Computed values

Compound & Symmetry & System & Functional & Remark & Result \\
\hline
organosilicate glass (SiCOH) with CH3/Si = 1 (Si22C22O33H66 model) & - & reaction Si-CH3 + CH3OH → Si-OCH3 + CH4 of one molecule with one Si-CH3 bond, at one 1.84 Å bond picked as typical, with the attacked Si bonded to 3 O and 1 C, and the leaving C to 3 H and 1 Si at angles of 110°, 111° and 112° to the bond, at the transition state & r2SCAN+rVV10 & the glass is a bond-switching model & imaginary normal-mode frequency with the remainder of the glass matrix immobilized 1103 cm^-1; Si–C distance (attacked atom to leaving atom) 2.17 Å; distance between the attacked Si and the O of the molecule 1.77 Å; d(O_molecule–H_transferred) 1.11 Å; interatomic distance between the departing C and the migrating H 1.51 Å \\
bare monoclinic ZrO2(-111) & - & ordered monolayer of the sulfonic acid C10H5F17O3S (R-SO3H → RSO3* + H*, R = 1H,1H,2H,2H-perfluorodecyl, H* on a surface anion), 2.25 molecules per nm², 1 per cell & optB88-vdW on rev-vdW-DF2 geometries & this kind of calculation missed its lab check; such changes were mostly too negative & work function change upon coating (vacuum level shift, no band bending) -0.08 eV \\
OH- and H-passivated Si(100)-2×1 with one of each per dimer, lined up on opposite sides of the dimer row & - & reaction O-H* + O-GaMe2* → (O)2GaMe* + CH4 (later ligand exchange; following O-H* + GaMe3 → O-GaMe2* + CH4; the grafted Ga is bonded to one O and one OH of the surface), 1.18 nm² cell & HSE06-D3(BJ)//r2SCAN+rVV10 with a ωB97M-V cluster correction & not checked against measurements & energy of the separated products relative to the initial state -0.09 eV; ΔE to the adsorbed products (before desorption) -0.28 eV; desorption energy of the gas-phase product 0.19 eV \\
OH-terminated amorphous Ta2O5 (4.7 OH nm⁻²) & - & N atom (in C4H12HfN2; bonded to 2 C and Hf; one of 2 alike) of the adsorbed product of the step O-H* + O-Hf(NMe2)3* → (O)2Hf(NMe2)2* + HNMe2 (earlier: Hf(NMe2)4 binds at O-H and loses NMe2 as HNMe2), coverage 0.79 per nm² & PBEsol ΔSCF on r2SCAN+rVV10 geometries & not checked against measurements; one small patch, and a learned potential made the glass; the surface is metastable, as it has a lower form; the product may have lower forms & N 1s core-level shift with respect to N bound to 2 C and Hf in gas-phase Hf(NMe2)4 -0.39 eV \\
amorphous In-Zn oxide (In:Zn = 1:1) & - & In atom (bonded to 4 O; 4.00 Å from the defect) at interstitial H (charge -1; as a hydroxyl; nearest metals In at 2.5 Å, In at 2.5 Å, In at 2.7 Å, Zn at 2.8 Å and In at 2.9 Å) & r²SCAN & not checked against measurements; a learned potential made the glass; it may ionize in a larger cell; metals trap two of the electrons, and in HSE06 such forms are almost never as stable as charge +1; without the cell's charged background, about 0.2 eV higher per unit of positive charge; with the core hole its sign may differ & initial-state In 1s binding energy relative to the average for indium in the defect-free film 0.38 eV; ΔE_B(In 1s, initial state) with respect to the same site in the defect-free cell -0.03 eV \\
diffusion of the N self-interstitial in bulk rock-salt TiN & - & - & RPBE & not checked against measurements & migration activation energy 0.67 eV \\
transition-state structure for P diffusing into the Ru(10-10) slab & - & 1.4 P atoms/nm², between its most stable site on the surface and that 2.15 to 4.3 Å deep & rev-vdW-DF2 & the saddle leads to a state with a displaced host atom & ν_⊥(P) (lower of two modes perpendicular to the path, fixed host) 390 cm^-1; frequency ν of the stiffer of the two P vibrations perpendicular to the diffusion path, host held fixed 438 cm^-1 \\
gallium nitride & P63mc & N recoil, wurtzite structure, bonded to 4 Ga, 192-atom cell at 0 K, kicked about 3° off [000-1], 3° from pointing at a bonded neighbour, on a line that passes 0.1 Å from the Ga atom 1.9 Å ahead & r2SCAN molecular dynamics & the pseudopotentials are a few % off in the closest collision & peak displacement of the struck atom (67.5 eV recoil) 4.66 Å; peak displacement of the struck atom (74 eV recoil) 6.08 Å \\